| Compound | Case | Method | Remark | Result |
|---|---|---|---|---|
| conversion of adsorbed Si2H6 to adsorbed SiH3SiH2 plus adsorbed hydrogen on Rh(111) covered beforehand by 1.3 hfac per nm² | 1.57 nm² cell, hfac: hexafluoroacetylacetonate | optB88-vdW//rev-vdW-DF2 | the same calculation in rev-vdW-DF2 missed its lab check on clean surfaces' barriers; no saddle was found on the path; further bonds break past the saddle | peak energy of the proposed pathway relative to the adsorbed products at infinite separation 2.76 eV; peak energy of the proposed reaction pathway with respect to the gaseous reactant -0.30 eV |
| the reaction Si2H6* + Cl* → SiH3SiH2* + HCl* on Ir(111) precovered with 7.8 Cl per nm² | 1.03 nm² cell | r2SCAN+rVV10//rev-vdW-DF2 | the same calculation in rev-vdW-DF2 missed its lab check on clean surfaces' barriers; a bond is so stretched that an adsorbate may be little more than its pieces; the layer rearranges into a higher form than its reference, and a lower one may exist; the search may have missed a lower arrangement of the layer; no saddle was found on the path | peak energy of the proposed pathway relative to the adsorbed products at infinite separation 1.47 eV |
| surface reaction SiH3CH3_ad → SiH2CH3_ad + H_ad on Si-terminated Mo3Si(110) in the presence of 17.7 coadsorbed Mo per nm² | lateral cell area: 1.35 nm² | rev-vdW-DF2 | this method missed its lab check on clean surfaces' barriers; an adsorbed state may be short-lived; no saddle, as the path falls straight to the products; a reactant or product has no intact minimum; further bonds break past the saddle | peak energy of the proposed pathway relative to the adsorbed products at infinite separation 1.68 eV |
| reaction Si2H6* → 2 SiH3* on Ni/Si-terminated NiSi(111) precovered with 1.9 (EtCp) per nm² | lateral cell area: 1.54 nm² | RPBE//rev-vdW-DF2 | the barrier may be far too high, as the top wasn't joined to the reactant; no saddle, as the path falls straight to the products | peak energy of the proposed pathway relative to the adsorbed products at infinite separation 2.35 eV |
| surface reaction SiH2I2_ad → SiHI2_ad + H_ad on Si-terminated CoSi2(111) in the presence of 5.4 coadsorbed Co per nm² | lateral cell area: 1.12 nm² | r2SCAN+rVV10//rev-vdW-DF2 | the same calculation in rev-vdW-DF2 missed its lab check on clean surfaces' barriers; may include the slab's own magnetism; no saddle was found on the path | peak energy of the proposed pathway relative to the adsorbed products at infinite separation 0.85 eV; peak energy of the proposed reaction pathway with respect to the gaseous reactant -2.83 eV |